Calculations on a bilayer of α-In2Se3-type Ga2Se3 (fourfold side up) on α-In2Se3-type Ga2Se3 (fourfold side down) with its upper layer shifted 5/6 of the cell's long diagonal from AbBcA AbCcA stacking (sites lettered from the bottom, anions in capitals, AbBcA BcAaB is at 1/3) with r2SCAN+rVV10 (remark: not checked against measurements) yield an energy relative to AbBcA BcAaB stacking of 49.31 meV per unit cell and a d_int (distance between the layers' facing atomic planes) of 3.563 angstrom.
With HSE06-D3(BJ) on r2SCAN+rVV10 geometries, we obtain for a bilayer of α-In2Se3-type Ga2S3 (fourfold side up) on α-In2Se3-type Ga2S3 (fourfold side down) in AbBcA AbCcA stacking (stacking listed bottom to top, anions in uppercase) (remark: not checked against measurements; sensitive to the layer spacing, which this method didn't relax) an energy relative to AbBcA BcAaB stacking of 105.93 meV per unit cell.